Calculated properties

[PBE+D3(BJ)] AlBN2 (space group P-3m1), at 1.5 GPa: average electron effective mass = 0.73 m_e